| Compound | Symmetry | System | Method | Remark | Result |
|---|---|---|---|---|---|
| SiMe3(NHSiMe3) adsorbed on Si0.5Ge0.5(100), with OH on each dimer's Si and H on its Ge, on alternate sides of the row | - | not dissociated, surface concentration 0.82E14 cm-2 | r²SCAN+rVV10 | one random arrangement of the alloy | adsorption-induced deformation energy of the surface 0.08 eV; adsorbate preparation energy 0.06 eV; interaction energy of adsorbate and substrate frozen in their adsorbed geometries -0.96 eV; nonlocal correlation contribution to the adsorption energy (dispersion) -0.41 eV |
| *MoCl5 + *SiI3 → *MoCl4 + *SiClI3 on Si-terminated Mo5Si3(110) | - | - | rev-vdW-DF2 | this method puts whole depositions too far uphill; a bond is so stretched that an adsorbate may be little more than its pieces | reaction energy at infinite separation of the adsorbed species -0.81 eV |
| YAG (yttrium aluminum garnet) | Ia-3d, #230 | interstitial Pd | HSE06 | a lower state may be missing; a further charge may be stable; this method missed its lab check | lowest stable charge state 0.00 e |
| heavily doped AlSb (F-43m) with 3.12% substitution of Sb by Si ([Si] = 5.4×10²⁰ cm⁻³) | - | ordered neutral dopants, r2SCAN+rVV10 lattice parameters of the pristine host, spin-orbit coupling neglected | LAK on r²SCAN geometries | not checked against measurements | calculated undoped host band gap 1.645 eV |
| MFM capacitor at 0 V (ferroelectric: Pca21 Hf0.5Zr0.5O2 (001), both electrodes: Si-terminated CoSi2 (001)) | - | 8 cation planes thick, ordered alloy, fluorite-type CoSi2 strained to fit the film, abrupt single-domain model, polarization counted from cubic fluorite, with 1/2 O added and 1/2 H added for each outermost cation at its top interface, polarized away from the top interface | RPBE on r²SCAN+rVV10 geometries | not checked against measurements; the electrode is strained by up to 5.1%; an electrode reconstructed | top-contact Schottky barrier for electrons minus that of the stoichiometric contact 0.79 eV |
| SiH4* → SiH3* + H* over Si-terminated Mo3Si(110) in the presence of 3.7 PF3 per nm² | - | slab area 1.35 × 10⁻¹⁴ cm² per cell | RPBE//rev-vdW-DF2 | the layer rearranges into a higher form than its reference, and a lower one may exist | activation energy from the adsorbed reactant 0.20 eV; reverse reaction barrier with respect to separately adsorbed products 0.06 eV; transition-state energy referenced to the vapour-phase reactant 0.04 eV; transition-state destabilisation relative to the clean surface, both energies referenced to the gas (positive = less stable) 0.67 eV |
| amorphous mixed oxide of indium, gallium and zinc in the atomic proportions 2:3:1 | - | O atom (bonded to 1 In, 1 Ga and 1 Zn; 1.63 Å from the defect) at interstitial H (charge +1; as a hydroxyl; nearest metals Ga at 2.6 Å, Zn at 2.6 Å, In at 2.7 Å, In at 2.7 Å and In at 2.7 Å) | r2SCAN | not checked against measurements; a learned potential made the glass; the structure isn't a minimum in HSE06; includes a lasting rearrangement of the glass; without the cell's charged background, about 0.2 eV higher per unit of positive charge; with the core hole its sign may differ | initial-state contribution to the O 1s binding energy shift from the average over O atoms in the defect-free film -0.01 eV; O 1s binding energy shift without final-state effects, relative to the same atom in the absence of the defect 0.17 eV |
| a-In-Zn-O (cation ratio In:Zn = 1:2) | - | Zn atom (bonded to 4 O at 1.91 to 2.03 Å), undefected host, quenched structure no. 3 | LAK on r²SCAN geometries | such values missed their lab check; a learned potential made the glass | C_Q (e²qQ/h) of ⁶⁷Zn 20.3 MHz |